DFT results

crystal & case & functional & remark & energy of the transition state less that on the clean surface, both relative to the gas [eV] \\
\hline
(CH$_3$)$_3$CNH$_2$* → CH$_3$C(CH$_2$)(CH$_3$)NH$_2$* + H* on Mo(110) precovered with 1.7 C$_6$H$_6$/nm² & 1.75 nm² of surface per periodic cell & RPBE//rev-vdW-DF2 & the clean surface's cell may differ in width & 0.48 \\